r2SCAN on HSE06 geometries run on wurtzite AlN, vanadium at the aluminum position, charge -1, spin 3/2, about C1 symmetry, nucleus: N with 3 Al at 1.83 to 1.85 Å and 1 V at 2.07 Å, 2.07 Å from the atom with the most spin (remark: in a test radical the isotropic part was over 25% off the all-electron value) finished: isotropic ¹⁴N hyperfine coupling a = -0.65 MHz, axial ¹⁴N hyperfine coupling b (A∥ = a + 2b) = -0.57 MHz